First-principles data

Crystal  Symmetry  Case  experiment  Functional  Remark  Ionization potential [eV]
PbCl2-type calcium fluoride(001) slab  -  7.0 Å film  CaF2 (Fm-3m): ionisation energy = 11.96 eV (printed as work function, Fermi energy plus half the gap)  PBE0@PBE  -  10.3
rutile MgF2  P42/mnm  (100) surface, 9.3 Å film  -  PBEsol  -  9.5
BrIIn$_2$  Amm2  free-standing 2D crystal, 3 layers  -  rVV10  doubtful  4.8
lithium hydroxide (LiOH)  P4/nmm  free-standing 2D crystal, 4 layers  -  HSE06@PBE  -  6.3